First-principles data

[PBE0-D3(BJ)//ωB97X-D3(BJ)] dissociative electron attachment to gas-phase LaBr2(NH2) forming NH2⁻ and LaBr2 (remark: not checked against measurements): thermodynamic threshold energy at 0 K = 3.59 eV
[B2GP-PLYP-D3(BJ)//ωB97X-D3(BJ)] gas-phase dissociative electron attachment e⁻ + MgCp(SH) → Mg(SH)⁻ + Cp (remark: not checked against measurements): thermodynamic threshold energy at 0 K = 2.24 eV
[r2SCAN-D4//ωB97X-D3(BJ)] reaction RuCl3(NH2)(g) + e⁻ → RuCl3⁻(g) + NH2⁺(g) + e⁻ (remark: not checked against measurements): thermodynamic threshold energy at 0 K = 10.09 eV
[B2GP-PLYP-D3(BJ)//ωB97X-D3(BJ)] electron-attachment-induced cleavage of vapor-phase AlF(OH)2 into neutral Al(OH)2 and the atomic fluorine anion (remark: not checked against measurements): thermodynamic threshold energy at 0 K = 3.36 eV
[ωB97M-V//ωB97X-D3(BJ)] gas-phase ion-pair formation e⁻ + Sr(C5Me5) → Sr⁺ + C5Me5⁻ + e⁻ (remark: not checked against measurements): thermodynamic threshold energy at 0 K = 6.95 eV
[r2SCAN-D4//ωB97X-D3(BJ)] gas-phase dissociative ionization e⁻ + tBuNHNH2 → CH3C(CH2)(CH3)NHNH2 + H⁺ + 2 e⁻, parent molecule: tert-butylhydrazine: thermodynamic threshold energy at 0 K = 17.68 eV
[r2SCAN-D4//ωB97X-D3(BJ)] dissociative (e,2e) ionization of gas-phase In(O2CH) to In⁺ and neutral O2CH (remark: not checked against measurements): thermodynamic threshold energy at 0 K = 10.16 eV
[ωB97M-V//ωB97X-D3(BJ)] gas-phase dissociative electron attachment e⁻ + MoCp(allyl) → Mo(allyl) + Cp⁻ (remark: not checked against measurements; a ground state's spin is unsure): thermodynamic threshold energy at 0 K = 2.58 eV